DFT results

According to r2SCAN ΔSCF on r2SCAN+rVV10 geometries, a Mo atom (bonded to 5 Cl, and to O of the surface) of intact adsorbed MoCl5 on (101) face of alpha-cristobalite SiO₂ with 2.4 O-bound trimethylsilyl groups and 2.4 OH groups per square nanometre (adsorption density 0.61 nm⁻²) (remark: not checked against measurements; one of several forms of this termination; about the mean of a spin-split line; functionals disagree widely; less sure for a transition metal in a compound) has an initial-state part of the Mo 3d5/2 shift (relative to Mo bonded to 6 C in gaseous hexacarbonylmolybdenum) of 3.60 eV.